First-principles data

Q: What does transition-state theory on rev-vdW-DF2//r2SCAN+rVV10 (no better than guessing on published processes) give for the initial uptake of B2H6 with no inhibitor on Si(110), with one H on each top Si atom versus amorphous SiO2 with 4.1 OH per nm² (precursor at 10 Pa) (remark: this method missed its lab check on sticking probabilities; first steps on ideal surfaces, not a film's selectivity; one patch of a glass that a learned potential made; the slab has a lower form; this approach missed its lab check on selectivity; uptake on H-terminated Si(110) may be too low)?
A: The log10 of the uptake rate on H-terminated Si(110) over that on SiO2 (400 °C) is -5.8, the log10 of the uptake rate on H-terminated Si(110) over that on SiO2 (500 °C) is -4.9 and the log10 of the uptake rate on H-terminated Si(110) over that on SiO2 (600 °C) is -4.2.